SnP3 [R-3m] | PBEsol | density 4.34 g/cm³ | energy above competing phases -21 meV/atom | states at Fermi level 0.25 per eV per atom [measured: density = 4.1 g/cm³ (273 K)]
γ-GaSe [R3m], temperature: 300, mass of: Ga, mass: 27.0 | Boltzmann equation in r2SCAN+D4, with Ga's mass set to 27 | mean lattice thermal conductivity at 300 K by the Boltzmann equation in r2SCAN, with one element's mass changed 24.60 W/(m K) | lattice thermal conductivity in its best direction at 300 K by the Boltzmann equation in r2SCAN, with one element's mass changed 35.80 W/(m K) | lattice thermal conductivity in its worst direction at 300 K by the Boltzmann equation in r2SCAN, with one element's mass changed 2.19 W/(m K) | ratio of the best direction's lattice thermal conductivity to the worst's at 300 K by the Boltzmann equation in r2SCAN, with one element's mass changed 16.36 | mean lattice thermal conductivity with one isotope of each element at 300 K by the Boltzmann equation in r2SCAN, with one element's mass changed 27.83 W/(m K) | mean width of the phonons, as a share of their frequency, at 300 K by the Boltzmann equation in r2SCAN, with one element's mass changed 0.49 %